{"formula": "ordered In1.5Ga1.5S4", "sg": "Imm2", "case": "neutral point defect Vac_In (6-fold site), 28-atom host supercell", "xc": "r2SCAN", "N(E) within ~0.4 eV of EF [states/eV per atom]": 0.110}
{"formula": "La5YIn6", "sg": "Immm", "xc": "WC", "N(E) within ~0.4 eV of EF [states/eV per atom]": 0.753}